Within ωB97M-V//ωB97X-D3(BJ), the gas-phase dissociative electron attachment e⁻ + CrOF → CrF⁻ + O (remark: not checked against measurements; unsure, as CCSD(T) disagrees) is found to have a thermochemical threshold energy at 0 K of 3.92 eV.

Within PBE0-D3(BJ)//ωB97X-D3(BJ), the gas-phase dissociative ionization e⁻ + HfCl2(OtBu) → HfCl(OtBu) + Cl⁺ + 2 e⁻ (remark: not checked against measurements; the spin-orbit correction may lower a closed shell slightly too much) is found to have a thermochemical threshold energy at 0 K of 18.25 eV.

the process MoFCl₂(g) + e⁻ → MoCl₂(g) + F⁺(g) + 2e⁻ was studied in ωB97M-V//ωB97X-D3(BJ) (remark: not checked against measurements), where its thermochemical threshold energy at 0 K equals 22.64 eV.

Within B2GP-PLYP-D3(BJ)//ωB97X-D3(BJ), the reaction TiF₄(NH₃)(g) + e⁻ → TiF₄⁻(g) + NH₃(g) (remark: not checked against measurements) is found to have a thermochemical threshold energy at 0 K of -0.86 eV.

the gas-phase dissociative ionization e⁻ + HfCp(OH)3 → Hf(OH)3⁺ + Cp + 2 e⁻ was studied in PBE0-D3(BJ)//ωB97X-D3(BJ) (remark: not checked against measurements), where its thermochemical threshold energy at 0 K equals 10.44 eV.

electron-impact ion-pair formation from gas-phase BF₂I giving BFI⁺ and F⁻ was studied in ωB97M-V//ωB97X-D3(BJ) (remark: not checked against measurements), where its thermochemical threshold energy at 0 K equals 11.15 eV.

the gas-phase dissociative ionization e⁻ + GeMe3Et → GeMe2Et⁺ + CH3 + 2 e⁻ was studied in B2GP-PLYP-D3(BJ)//ωB97X-D3(BJ) (remark: not checked against measurements), where its thermochemical threshold energy at 0 K equals 9.56 eV.

Within B2GP-PLYP-D3(BJ)//ωB97X-D3(BJ), the gas-phase dissociative electron attachment e⁻ + Si(CH2Ph)Cl3 → SiCl3 + CH2Ph⁻ (remark: not checked against measurements) is found to have a thermochemical threshold energy at 0 K of 2.62 eV.

Within r²SCAN-D4//ωB97X-D3(BJ), the gas-phase dissociative electron attachment e⁻ + IrCp(PF3) → IrCp⁻ + PF3 (remark: not checked against measurements; a ground state's spin is unsure) is found to have a thermochemical threshold energy at 0 K of 1.87 eV.

Within ωB97M-V//ωB97X-D3(BJ), the gas-phase electron–SbOBr₂ collision process yielding the SbBr₂⁺ fragment ion, a neutral O atom and 2 free electrons (remark: not checked against measurements) is found to have a thermochemical threshold energy at 0 K of 11.04 eV.

Within ωB97M-V//ωB97X-D3(BJ), electron-impact ion-pair formation from gas-phase HfH₃(SH) giving HfH₂(SH)⁺ and H⁻ (remark: not checked against measurements) is found to have a thermochemical threshold energy at 0 K of 9.73 eV.

the gas-phase ion-pair formation e⁻ + Si(nPr)(OMe) → Si(nPr)⁺ + OCH3⁻ + e⁻ was studied in ωB97M-V//ωB97X-D3(BJ) (remark: not checked against measurements), where its thermochemical threshold energy at 0 K equals 9.68 eV.

the process IrF(CO)₃(g) + e⁻ → Ir(CO)₃(g) + F⁺(g) + 2e⁻ was studied in r²SCAN-D4//ωB97X-D3(BJ) (remark: not checked against measurements), where its thermochemical threshold energy at 0 K equals 22.19 eV.

Within PBE0-D3(BJ)//ωB97X-D3(BJ), dissociative electron capture by gaseous NbF₅(AsH₃) to form atomic fluorine and NbF₄(AsH₃)⁻ (a loose cluster of fragments) (remark: not checked against measurements; a ground state's spin is unsure) is found to have a thermochemical threshold energy at 0 K of 4.02 eV.

the gas-phase ion-pair formation e⁻ + NbO2 → NbO⁺ + O⁻ + e⁻ was studied in B2GP-PLYP-D3(BJ)//ωB97X-D3(BJ) (remark: not checked against measurements), where its thermochemical threshold energy at 0 K equals 12.47 eV.

Within r²SCAN-D4//ωB97X-D3(BJ), the gas-phase dissociative electron attachment e⁻ + Pd(acac) → Pd + acac⁻ (acac: acetylacetonato) (remark: not checked against measurements) is found to have a thermochemical threshold energy at 0 K of 0.32 eV.

Within PBE0-D3(BJ)//ωB97X-D3(BJ), the gas-phase dissociative ionization e⁻ + TiCp2Cl2 → TiCp2Cl + Cl⁺ + 2 e⁻ (remark: not checked against measurements) is found to have a thermochemical threshold energy at 0 K of 16.05 eV.

the reaction InF(OH)₂(g) + e⁻ → In(OH)₂⁻(g) + F(g) was studied in B2GP-PLYP-D3(BJ)//ωB97X-D3(BJ) (remark: not checked against measurements), where its thermochemical threshold energy at 0 K equals 2.12 eV.

Within ωB97M-V//ωB97X-D3(BJ), dissociative electron capture by Fe(OAc)₂ in the gas phase giving Fe(OAc) + OAc⁻ (remark: not checked against measurements; a ground state's spin is unsure) is found to have a thermochemical threshold energy at 0 K of 1.85 eV.

the gas-phase ion-pair process e⁻ + WO₂(NH₂)₂ → WO₂(NH₂)⁺ + NH₂⁻ + e⁻ was studied in PBE0-D3(BJ)//ωB97X-D3(BJ) (remark: not checked against measurements), where its thermochemical threshold energy at 0 K equals 12.37 eV.

the gas-phase dissociative electron attachment e⁻ + LaEtCl2 → LaEtCl⁻ (rearranged) + Cl was studied in r²SCAN-D4//ωB97X-D3(BJ) (remark: not checked against measurements), where its thermochemical threshold energy at 0 K equals 4.49 eV.

Within B2GP-PLYP-D3(BJ)//ωB97X-D3(BJ), the gas-phase dissociative electron attachment e⁻ + SiMe2(NMe2)2 → SiMe2(NMe2) + NMe2⁻ (remark: not checked against measurements) is found to have a thermochemical threshold energy at 0 K of 3.62 eV.

Within r²SCAN-D4//ωB97X-D3(BJ), the Pt⁻ + H channel of DEA to gaseous PtH (remark: not checked against measurements) is found to have a thermochemical threshold energy at 0 K of 1.45 eV.

Within ωB97M-V//ωB97X-D3(BJ), the gas-phase dissociative ionization e⁻ + SiH3(OEt) → SiH3⁺ + OEt + 2 e⁻ (remark: not checked against measurements; a structure keeps a stray imaginary mode) is found to have a thermochemical threshold energy at 0 K of 12.65 eV.